SrSiO3 (strontium metasilicate) (P-1, No. 2) was studied in HSE06, where its calculated widest gap near the Fermi level equals 6.187 eV and its calculated gap between filled and empty levels equals 6.187 eV. Within HSE06+D3(BJ), a neutral S vacancy (VS) (site 2 of 5) in Ga8Se3S5 (P1, No. 1) (32-atom supercell) is found to have a calculated widest gap near the Fermi level of 0.907 eV and a calculated gap between filled and empty levels of 0.907 eV. Within DD-RSH-CAM, substitutional Ge on the P site (GeP) (site 1 of 2) in NaP2SbS6 (P21, No. 4) (site fraction 1/8) is found to have a calculated widest gap near the Fermi level of 2.041 eV, a calculated gap between filled and empty levels of 1.448 eV, a net spin moment of the cell of 1 μB and a largest spin moment on one atom of 0.144 μB. Substitutional Hg on the Zn site (HgZn) in Cs3ZnH5 (I4/mcm, No. 140) (site fraction 1/4) was studied in r2SCAN+D3(BJ), where its calculated widest gap near the Fermi level equals 3.086 eV and its calculated gap between filled and empty levels equals 3.086 eV. Y2ScAlN4 (I-4, No. 82) was studied in HSE06, where its calculated widest gap near the Fermi level equals 3.282 eV and its calculated gap between filled and empty levels equals 3.282 eV. Cd8S5SeTe2 (Pmm2, No. 25) was studied in HISS, where its calculated widest gap near the Fermi level equals 1.736 eV and its calculated gap between filled and empty levels equals 1.736 eV. Within AM05, YAlGeO5 (Pbam, No. 55) is found to have a calculated widest gap near the Fermi level of 4.177 eV and a calculated gap between filled and empty levels of 4.177 eV. LaPS (Pnma, No. 62) was studied in HISS, where its calculated widest gap near the Fermi level equals 0.907 eV and its calculated gap between filled and empty levels equals 0.907 eV. Within PBE0, substitutional Ti on the Ge site (TiGe) in GeSb2Te4 (GST-124) (R3m, No. 160) (site fraction 1/7) (remark: doubtful) is found to have a calculated widest gap near the Fermi level of 0.754 eV and a calculated gap between filled and empty levels of 0.754 eV. Within HSE06, a neutral N vacancy in BaLaNO (Pmc21) (32-atom cell) is found to have a calculated widest gap near the Fermi level of 1.060 eV, a calculated gap between filled and empty levels of 0.327 eV, a net spin moment of the cell of 1 μB and a largest spin moment on one atom of 0.023 μB. La2TaNbO8 (C2, No. 5) was studied in B3PW91, where its calculated widest gap near the Fermi level equals 5.714 eV and its calculated gap between filled and empty levels equals 5.714 eV. Cu substituting for Hg in CdHgS2 (R3m) (1 in 7) was studied in HSE06 (remark: doubtful), where its calculated widest gap near the Fermi level equals 0.571 eV and its calculated gap between filled and empty levels equals 0.571 eV.